Computed values

A H–H defect pair (H_i–H_i) in 2H-tungsten diselenide (polytype 2H, measured unit-cell dimensions, charge q = 0) was studied in r2SCAN (remark: such values missed their lab check, which had only other elements), where its average change in selenium 3d binding energy from its perfect-crystal value for 6 atoms 2.5 Å from the defect center (initial-state approximation) equals 0.01 eV, its average change in tungsten 4f binding energy from its perfect-crystal value for 6 atoms 3.8 Å from the defect center (initial-state approximation) equals 0.02 eV, its average change in selenium 3d binding energy from its perfect-crystal value for 2 atoms 4.1 Å from the defect center (initial-state approximation) equals 0.00 eV and its average change in tungsten 4f binding energy from its perfect-crystal value for 6 atoms 5.0 Å from the defect center (initial-state approximation) equals -0.03 eV.